According to WC, CsCl-type InPd ((111)-plane biaxial strain: +2%) has an average volume per atom of 17.6 Å³/atom.
According to PET-OMat-S (machine-learned potential), AgAuSrBa [F-43m] has an isotropic aggregate V_P of 2.496 km/s, a S-wave velocity of the polycrystalline material of 1.259 km/s and a Debye temperature (elastic) of 132.5 K.